{"formula": "V2Se5", "sg": "P2_1/m", "xc": "r2SCAN+D3(BJ)", "formation energy [eV per atom]": -0.49}